Calculations on an isolated pair of neutral Y and Tl atoms (lowest electronic state found, positive if the Tl end is positive) with scalar-relativistic r2SCAN yield a dipole moment function μ(R) at R = 0.35 Å of -1.06 D, a dipole moment function μ(R) at R = 0.4 Å of -4.50 D, a dipole moment function μ(R) at R = 0.45 Å of -1.21 D, a dipole moment function μ(R) at R = 0.5 Å of -1.84 D, a dipole moment function μ(R) at R = 0.6 Å of -4.98 D and a dipole moment function μ(R) at R = 0.7 Å of -5.77 D.